DFT results

r2SCAN with half a core hole gives an O atom (neighbours Zn at 1.95 Å (which has 4 O), Zn at 1.98 Å (4 O), In at 2.13 Å (5 O), In at 2.28 Å (5 O); 2.48 Å from the defect) at an O vacancy (charge 0; the missing O was bonded to 2 In and 2 Zn; nearest metals Zn at 1.7 Å, In at 1.9 Å, In at 2.3 Å, Zn at 2.3 Å and Zn at 2.9 Å) in amorphous In-Zn oxide (In:Zn = 1:5) (1 eV broadening, energy scale calibrated to ZnO's measured peak) (remark: such values missed their lab check; a learned potential made the glass; it may ionize in a larger cell) a photon energy at which the O K-edge absorption cross section first reaches 0.25 Mb of 531.35 eV, a centroid energy of the O K-edge absorption spectrum between 528 and 548 eV of 538.51 eV, an O K-edge NEXAFS peak position (1st of 3) of 533.6 eV, an O K-edge absorption peak energy (2nd of 3 peaks) of 539.4 eV and an energy of the 3rd of 3 peaks in the O K-edge XAS spectrum of 541.8 eV.
r2SCAN with a full core hole predicts that an O atom (neighbours Ga at 1.87 Å (which has 5 O), Ga at 1.92 Å (3 O), Zn at 1.93 Å (4 O); 3.07 Å from the defect) at an O vacancy (charge 0; the missing O was bonded to 3 Ga; nearest metals Ga at 1.6 Å, Ga at 1.7 Å, Ga at 2.4 Å, Ga at 2.8 Å and Zn at 3.1 Å) in amorphous gallium zinc oxide with an atomic Ga:Zn ratio of 2:1 (broadening width 1 eV, energies corrected to reproduce the experimental peak in ZnO) (remark: such values missed their lab check; a learned potential made the glass; includes a lasting rearrangement of the glass) has a photon energy at which the O K-edge absorption cross section first reaches 0.25 Mb of 531.98 eV, a centroid energy of the O K-edge absorption spectrum between 528 and 548 eV of 538.81 eV, an O K-edge NEXAFS peak position (1st of 3) of 534.6 eV, an O K-edge absorption peak energy (2nd of 3 peaks) of 537.6 eV and an energy of the 3rd of 3 peaks in the O K-edge XAS spectrum of 540.7 eV.
r2SCAN with a full core hole predicts that an O atom (neighbours In at 2.03 Å (which has 6 O), In at 2.08 Å (5 O), In at 2.08 Å (6 O)) in amorphous In-Ga-Zn oxide (In:Ga:Zn = 2:1:3) (defect-free, quenched sample 4, 1 eV broadening, energy scale calibrated to ZnO's measured peak) (remark: such values missed their lab check; a learned potential made the glass) has a photon energy at which the O K-edge absorption cross section first reaches 0.25 Mb of 531.56 eV, a centroid energy of the O K-edge absorption spectrum between 528 and 548 eV of 538.45 eV, an O K-edge NEXAFS peak position (1st of 2) of 533.1 eV and an O K-edge absorption peak energy (2nd of 2 peaks) of 539.1 eV.
r2SCAN with a full core hole gives an O atom (neighbours Ga at 1.82 Å (which has 4 O), In at 2.17 Å (6 O), Ga at 2.24 Å (5 O); 3.92 Å from the defect) at an O vacancy (charge +2; the missing O was bonded to 2 Ga and 1 Zn; nearest metals Ga at 2.2 Å, Zn at 2.5 Å, Ga at 2.9 Å, Ga at 3.0 Å and Ga at 3.2 Å) in amorphous In-Ga-Zn oxide (In:Ga:Zn = 1:4:1) (1 eV broadening, energy scale calibrated to ZnO's measured peak) (remark: such values missed their lab check; a learned potential made the glass; includes a lasting rearrangement of the glass) a photon energy at which the O K-edge absorption cross section first reaches 0.25 Mb of 531.48 eV, a centroid energy of the O K-edge absorption spectrum between 528 and 548 eV of 538.31 eV, an O K-edge NEXAFS peak position (1st of 4) of 532.5 eV, an O K-edge absorption peak energy (2nd of 4 peaks) of 534.7 eV, an energy of the 3rd of 4 peaks in the O K-edge XAS spectrum of 538.3 eV and an oxygen K-edge absorption peak energy (4th of 4 peaks) of 543.5 eV.
r2SCAN with a full core hole gives an O atom (neighbours Zn at 1.93 Å (which has 5 O), In at 2.06 Å (6 O), In at 2.07 Å (5 O)) in amorphous In-Ga-Zn oxide (In:Ga:Zn = 4:2:3) (defect-free, quenched sample 5, 1 eV broadening, energy scale calibrated to ZnO's measured peak) (remark: such values missed their lab check; a learned potential made the glass) a photon energy at which the O K-edge absorption cross section first reaches 0.25 Mb of 531.60 eV, a centroid energy of the O K-edge absorption spectrum between 528 and 548 eV of 538.48 eV, an O K-edge NEXAFS peak position (1st of 3) of 533.0 eV, an O K-edge absorption peak energy (2nd of 3 peaks) of 536.1 eV and an energy of the 3rd of 3 peaks in the O K-edge XAS spectrum of 538.3 eV.
r2SCAN with half a core hole predicts that the mean spectrum of 8 random O atoms in low-density amorphous structure of InGaZnO4 at 5.24 grams per cubic centimetre (defect-free, melt-quenched sample 8, broadened by 1 eV, energy scale aligned to the experimental peak of ZnO) (remark: such values missed their lab check; a learned potential made the glass) has a photon energy at which the O K-edge absorption cross section first reaches 0.25 Mb of 531.77 eV, a centroid energy of the O K-edge absorption spectrum between 528 and 548 eV of 538.64 eV and an oxygen K-shell absorption peak energy E_p (only peak) of 537.7 eV.
LAK with a full core hole on r2SCAN geometries gives an O atom (neighbours Ga at 1.91 Å (which has 4 O), Ga at 2.06 Å (5 O), In at 2.24 Å (6 O), In at 2.30 Å (5 O); 2.44 Å from the defect) at an O vacancy (charge 0; the missing O was bonded to 2 In and 1 Ga; nearest metals In at 1.9 Å, In at 2.1 Å, Ga at 2.1 Å, In at 3.4 Å and In at 3.5 Å) in amorphous indium gallium oxide with an atomic In:Ga ratio of 3:1 (broadening width 1 eV, energies corrected to reproduce the experimental peak in ZnO) (remark: such values missed their lab check; a learned potential made the glass; it may ionize in a larger cell) a photon energy at which the O K-edge absorption cross section first reaches 0.25 Mb of 531.40 eV, a centroid energy of the O K-edge absorption spectrum between 528 and 548 eV of 538.46 eV, an O K-edge NEXAFS peak position (1st of 5) of 533.3 eV, an O K-edge absorption peak energy (2nd of 5 peaks) of 536.3 eV, an energy of the 3rd of 5 peaks in the O K-edge XAS spectrum of 539.5 eV and an oxygen K-edge absorption peak energy (4th of 5 peaks) of 542.2 eV.
r2SCAN with a full core hole predicts that an O atom (neighbours Ga at 1.86 Å (which has 4 O), In at 2.13 Å (4 O), In at 2.19 Å (5 O); 1.49 Å from the defect) at an O vacancy (charge +2; the missing O was bonded to 2 In and 1 Ga; nearest metals Ga at 1.8 Å, In at 2.4 Å, In at 2.6 Å, Zn at 3.2 Å and In at 3.5 Å) in amorphous 5:1:6 indium-gallium-zinc oxide (broadening width 1 eV, energies corrected to reproduce the experimental peak in ZnO) (remark: such values missed their lab check; a learned potential made the glass) has a photon energy at which the O K-edge absorption cross section first reaches 0.25 Mb of 531.58 eV, a centroid energy of the O K-edge absorption spectrum between 528 and 548 eV of 538.29 eV, an O K-edge NEXAFS peak position (1st of 3) of 533.4 eV, an O K-edge absorption peak energy (2nd of 3 peaks) of 536.3 eV and an energy of the 3rd of 3 peaks in the O K-edge XAS spectrum of 545.8 eV.
r2SCAN with a full core hole predicts that an O atom (of a hydroxyl; neighbours Ga at 1.91 Å (which has 4 O), Ga at 2.05 Å (6 O), Ga at 2.30 Å (6 O); H at 0.976 Å; 0.98 Å from the defect) at interstitial H (charge +1; as a hydroxyl; nearest metals Ga at 2.3 Å, Ga at 2.4 Å, Ga at 2.7 Å, Ga at 2.7 Å and Ga at 3.0 Å) in Ga2O3 in the amorphous state (broadening width 1 eV, energies corrected to reproduce the experimental peak in ZnO) (remark: such values missed their lab check; a learned potential made the glass) has a photon energy at which the O K-edge absorption cross section first reaches 0.25 Mb of 534.49 eV, a centroid energy of the O K-edge absorption spectrum between 528 and 548 eV of 539.71 eV, an O K-edge NEXAFS peak position (1st of 2) of 536.3 eV and an O K-edge absorption peak energy (2nd of 2 peaks) of 540.9 eV.
r2SCAN with half a core hole gives an O atom (neighbours Ga at 1.83 Å (which has 4 O), Ga at 1.93 Å (4 O), Ga at 2.13 Å (5 O), Zn at 2.24 Å (4 O)) in amorphous gallium zinc oxide with an atomic Ga:Zn ratio of 5:1 (defect-free, melt-quenched sample 1, broadened by 1 eV, energy scale aligned to the experimental peak of ZnO) (remark: such values missed their lab check; a learned potential made the glass) a photon energy at which the O K-edge absorption cross section first reaches 0.25 Mb of 532.97 eV, a centroid energy of the O K-edge absorption spectrum between 528 and 548 eV of 539.15 eV, an O K-edge NEXAFS peak position (1st of 3) of 535.1 eV, an O K-edge absorption peak energy (2nd of 3 peaks) of 541.1 eV and an energy of the 3rd of 3 peaks in the O K-edge XAS spectrum of 544.1 eV.
LAK with a full core hole on r2SCAN geometries gives an O atom (neighbours In at 2.02 Å (which has 4 O), In at 2.08 Å (6 O), In at 2.18 Å (6 O)) in amorphous 2:3:1 indium-gallium-zinc oxide (defect-free, melt-quenched sample 4, broadened by 1 eV, energy scale aligned to the experimental peak of ZnO) (remark: such values missed their lab check; a learned potential made the glass) a photon energy at which the O K-edge absorption cross section first reaches 0.25 Mb of 530.91 eV, a centroid energy of the O K-edge absorption spectrum between 528 and 548 eV of 538.39 eV, an O K-edge NEXAFS peak position (1st of 4) of 533.1 eV, an O K-edge absorption peak energy (2nd of 4 peaks) of 537.7 eV, an energy of the 3rd of 4 peaks in the O K-edge XAS spectrum of 540.3 eV and an oxygen K-edge absorption peak energy (4th of 4 peaks) of 545.2 eV.
LAK with a full core hole on r2SCAN geometries gives an O atom (neighbours Ga at 1.94 Å (which has 5 O), In at 2.06 Å (5 O), In at 2.11 Å (6 O)) in amorphous 10:1:1 indium-gallium-zinc oxide (no defects, quench no. 4, restructured to lower energy, spectral broadening 1 eV, energy calibration based on the experimental peak position of ZnO) (remark: such values missed their lab check; a learned potential made the glass) a photon energy at which the O K-edge absorption cross section first reaches 0.25 Mb of 531.16 eV, a centroid energy of the O K-edge absorption spectrum between 528 and 548 eV of 538.42 eV, an O K-edge NEXAFS peak position (1st of 2) of 534.3 eV and an O K-edge absorption peak energy (2nd of 2 peaks) of 540.1 eV.
r2SCAN with a full core hole gives an O atom (neighbours Ga at 1.80 Å (which has 4 O), Zn at 2.07 Å (5 O), In at 2.12 Å (5 O)) in amorphous 2:1:1 indium-gallium-zinc oxide (defect-free, melt-quenched sample 6, broadened by 1 eV, energy scale aligned to the experimental peak of ZnO) (remark: such values missed their lab check; a learned potential made the glass) a photon energy at which the O K-edge absorption cross section first reaches 0.25 Mb of 531.75 eV, a centroid energy of the O K-edge absorption spectrum between 528 and 548 eV of 538.25 eV, an O K-edge NEXAFS peak position (1st of 2) of 534.5 eV and an O K-edge absorption peak energy (2nd of 2 peaks) of 538.4 eV.
r2SCAN with a full core hole gives an O atom (neighbours Ga at 1.89 Å (which has 5 O), Zn at 2.07 Å (3 O), Zn at 2.07 Å (4 O), Zn at 2.12 Å (5 O), Zn at 2.32 Å (4 O); 3.16 Å from the defect) at an O vacancy (charge 0; the missing O was bonded to 1 Ga and 3 Zn; nearest metals Zn at 1.2 Å, Ga at 1.9 Å, Zn at 2.3 Å, Zn at 2.6 Å and Zn at 3.6 Å) in amorphous In-Ga-Zn oxide (In:Ga:Zn = 2:1:2) (1 eV broadening, energy scale calibrated to ZnO's measured peak) (remark: such values missed their lab check; a learned potential made the glass) a photon energy at which the O K-edge absorption cross section first reaches 0.25 Mb of 532.50 eV, a centroid energy of the O K-edge absorption spectrum between 528 and 548 eV of 538.78 eV, an O K-edge NEXAFS peak position (1st of 2) of 534.6 eV and an O K-edge absorption peak energy (2nd of 2 peaks) of 540.8 eV.
LAK with a full core hole on r2SCAN geometries gives an O atom (neighbours Ga at 1.84 Å (which has 4 O), In at 2.14 Å (5 O), In at 2.15 Å (6 O)) in amorphous indium gallium oxide with an atomic In:Ga ratio of 2:1 (defect-free, melt-quenched sample 6, broadened by 1 eV, energy scale aligned to the experimental peak of ZnO) (remark: such values missed their lab check; a learned potential made the glass) a photon energy at which the O K-edge absorption cross section first reaches 0.25 Mb of 531.72 eV, a centroid energy of the O K-edge absorption spectrum between 528 and 548 eV of 538.46 eV, an O K-edge NEXAFS peak position (1st of 4) of 533.4 eV, an O K-edge absorption peak energy (2nd of 4 peaks) of 536.9 eV, an energy of the 3rd of 4 peaks in the O K-edge XAS spectrum of 540.9 eV and an oxygen K-edge absorption peak energy (4th of 4 peaks) of 544.4 eV.
r2SCAN with a full core hole gives an O atom (neighbours Zn at 2.04 Å (which has 4 O), In at 2.14 Å (6 O), In at 2.15 Å (5 O), In at 2.17 Å (5 O)) in amorphous indium zinc oxide with an atomic In:Zn ratio of 2:1 (defect-free, melt-quenched sample 5, broadened by 1 eV, energy scale aligned to the experimental peak of ZnO) (remark: such values missed their lab check; a learned potential made the glass) a photon energy at which the O K-edge absorption cross section first reaches 0.25 Mb of 531.71 eV, a centroid energy of the O K-edge absorption spectrum between 528 and 548 eV of 538.64 eV, an O K-edge NEXAFS peak position (1st of 3) of 533.4 eV, an O K-edge absorption peak energy (2nd of 3 peaks) of 537.3 eV and an energy of the 3rd of 3 peaks in the O K-edge XAS spectrum of 539.1 eV.
r2SCAN with half a core hole gives an O atom (neighbours Zn at 1.95 Å (which has 3 O), Zn at 1.99 Å (4 O), Ga at 2.06 Å (5 O), Zn at 2.11 Å (5 O); 2.63 Å from the defect) at an O vacancy (charge +2; the missing O was bonded to 4 Zn; nearest metals Zn at 2.2 Å, Zn at 2.6 Å, Zn at 2.8 Å, Ga at 3.1 Å and Zn at 3.3 Å) in amorphous gallium zinc oxide with an atomic Ga:Zn ratio of 1:2 (broadening width 1 eV, energies corrected to reproduce the experimental peak in ZnO) (remark: such values missed their lab check; a learned potential made the glass; includes a lasting rearrangement of the glass) a photon energy at which the O K-edge absorption cross section first reaches 0.25 Mb of 532.06 eV, a centroid energy of the O K-edge absorption spectrum between 528 and 548 eV of 538.71 eV, an O K-edge NEXAFS peak position (1st of 3) of 534.2 eV, an O K-edge absorption peak energy (2nd of 3 peaks) of 538.4 eV and an energy of the 3rd of 3 peaks in the O K-edge XAS spectrum of 544.2 eV.